Computed values

Within DFT (PBE), AlNbO4 (P21) is found to have a theoretical density of 4.320 g/cm^3, a mean NN distance of 1.848 Å, an a-axis lattice constant of 3.620 Å, a unit-cell edge length b of 4.777 Å, a lattice parameter c of 8.286 Å and an angle between the a and c axes of the conventional cell of 99.42 °.
Within HSE06@PBE, MgCdS2 (No. 166) is found to have a computed bandgap energy of 2.38 eV.
ZrSi7C8 (No. 156) was studied in DFT (PBEsol), where its theoretical density equals 3.630 g/cm^3, its mean NN distance equals 1.907 Å, its a-axis lattice constant equals 3.122 Å, its lattice parameter c equals 20.80 Å and its average nearest-neighbor distance at the 4-coordinate Zr site equals 2.117 Å.
Within rigid-ion Morse (force field), SnGeO4 (No. 65) (uniaxially strained by -1.2% along [010]) (remark: without LO-TO splitting) is found to have a highest-frequency Γ mode without LO–TO splitting of 933 1/cm.